First-principles data

PtMn$_2$BiO$_8$ in Cmmm by r²SCAN+U → ρλ figure of merit along the worst transport axis 104 ×10⁻¹⁶ Ω m², degree of spin polarization of the current 100 %
SnIn$_5$Sr$_3$Ba$_2$ in P$\bar{6}$m2 by DFT-r2SCAN → ρλ figure of merit along the worst transport axis 113 ×10⁻¹⁶ Ω m²
ZnCu$_4$Y$_2$Si$_3$ in P$\bar{4}$m2 by DFT-r2SCAN → ρλ figure of merit along the worst transport axis 18.9 ×10⁻¹⁶ Ω m²
AlHf$_4$Si$_4$ in C2/m by DFT-r2SCAN → ρλ figure of merit along the worst transport axis 23.9 ×10⁻¹⁶ Ω m²
Fe2Pt3Zn in P4/mmm by DFT-r2SCAN → ρλ figure of merit along the worst transport axis 12.5 ×10⁻¹⁶ Ω m², degree of spin polarization of the current 46 %
Au$_4$CuMg$_3$ in P4/mmm by DFT-r2SCAN → ρλ figure of merit along the worst transport axis 11.9 ×10⁻¹⁶ Ω m²
Ti2TaMo3 in Cmmm by DFT-r2SCAN → ρλ figure of merit along the worst transport axis 5.89 ×10⁻¹⁶ Ω m²
ZnRh$_6$Ti$_5$ in Immm by DFT-r2SCAN → ρλ figure of merit along the worst transport axis 26.6 ×10⁻¹⁶ Ω m²
PdCo$_3$La$_2$As$_4$ in P$\bar{4}$m2 by DFT-r2SCAN → ρλ figure of merit along the worst transport axis 40.4 ×10⁻¹⁶ Ω m²
Au$_2$SiBi in R$\bar{3}$m by DFT-r2SCAN → ρλ figure of merit along the worst transport axis 9.96 ×10⁻¹⁶ Ω m²
Cu2CoSe4 in C2/m by DFT-r2SCAN → ρλ figure of merit along the worst transport axis 27.0 ×10⁻¹⁶ Ω m²
Ni$_{13}$Er$_4$C$_4$ in Cmmm by DFT-r2SCAN → ρλ figure of merit along the worst transport axis 29.8 ×10⁻¹⁶ Ω m²